Ru3 Si7 (Im-3m) by r2SCAN → formation enthalpy -0.33 eV/atom
As2 Be2 Ca1 (P-3m1) by HSE06 → formation enthalpy -0.72 eV/atom
ordered W0.2Mo0.8 (C2/m) by r2SCAN → formation enthalpy 0.00 eV/atom
Ba1 S2 Sn1 (P2_1/c) by r²SCAN+rVV10 → formation enthalpy -1.53 eV/atom
C (Fd-3m) by r2SCAN → formation enthalpy 0.11 eV/atom [experiment: formation enthalpy = 1.9 kJ/mol (diamond)]
ZnBeGe2N4 (I-4) by HSE06 → formation enthalpy -0.42 eV/atom
Ag2 Te3 Zr1 (C2/m) by r²SCAN+rVV10 → formation enthalpy -0.56 eV/atom
As2 Ba1 Ca2 O8 (R-3) by r2SCAN → formation enthalpy -2.49 eV/atom
Au1 Sn1 Y2 (Amm2) by r2SCAN → formation enthalpy -0.91 eV/atom
Mg8 O16 V5 (C2/m) by r²SCAN+U → formation enthalpy -2.72 eV/atom
Hf4CoGa (F-43m) by r2SCAN → formation enthalpy -0.30 eV/atom
Ba5 O14 V5 (P-3m1) by r2SCAN → formation enthalpy -2.99 eV/atom
Ba5Sb3 (P63/mcm) by r2SCAN → formation enthalpy -1.26 eV/atom
Os13 Re3 (Amm2) by r2SCAN → formation enthalpy 0.11 eV/atom
La3 Mo2 O10 (P1) by r²SCAN+U → formation enthalpy -2.99 eV/atom
ScNi4As2 (P42/mnm) by r2SCAN → formation enthalpy -0.61 eV/atom